Q: What does TASK give for a Zn substitutional on Cd (site 3 of 3) in AsCd3I3 in Pm (substitution level 1/12)?
A: The computed largest eigenvalue gap in the neighborhood of the Fermi level is 2.281 eV and the computed ε(lowest unoccupied) − ε(highest occupied) is 2.281 eV.

In the lab, undoped Se (P3121) shows a band gap of 1.74 eV.
Q: What does HSE06+D3(BJ) give for substitutional Ag in t-Se (5.56% Ag doping)?
A: The computed largest eigenvalue gap in the neighborhood of the Fermi level is 0.628 eV.

Task: estimate the r2SCAN+D3(BJ) result for a Li substitutional on Cd in double perovskite Ba2CdO6W in Fm-3m (substitution level 1/4).
Answer: computed largest eigenvalue gap in the neighborhood of the Fermi level 3.459 eV and computed ε(lowest unoccupied) − ε(highest occupied) 0.000 eV

Task: estimate the r2SCAN result for CrFO4P in C2/c (remark: doubtful).
Answer: computed largest eigenvalue gap in the neighborhood of the Fermi level 0.865 eV and computed ε(lowest unoccupied) − ε(highest occupied) 0.110 eV